## InSr4O5 (I4, no. 79), (130) face
r²SCAN results
remark: on (130), nearest to O and Sr
dissociation barrier of adsorbed H2 (r2SCAN): 0.08 eV
transition-state energy E_TS for dissociative adsorption of H2 (r²SCAN): -0.02 eV

## Be3CdS4 (P21, no. 4), (40-3) face
r²SCAN+rVV10 results
γ_surf: 0.7 J m⁻²

## Na2Cu(SO4)2 (P-1), (001) surface
r²SCAN+U+rVV10 results
ionization energy: 6.8 eV

## Zr2PdN3 (P21/m, no. 11), (10-3) face
r²SCAN results
vacuum work function: 5.0 eV

## BiLa3O4Se3 (Amm2, no. 38)
r²SCAN results
hydrogenic donor ionization energy E_D: 6.4 meV
donor Bohr radius: 24.5 Å
total (electronic + ionic) dielectric constant ε_0 for screening of a point charge: 43.9

## Sm2GeSb (Cmcm, no. 63), (111) face
r²SCAN results
γ_surf: 0.7 J m⁻²

## AgThAsO (Cmme, no. 67)
r²SCAN results
remark: another defect is cheaper
lowest antisite pair formation energy: 2.84 eV

## Cs3SeS4 (C2, no. 5)
r²SCAN+rVV10 results
mean atomic volume: 33 A^3/atom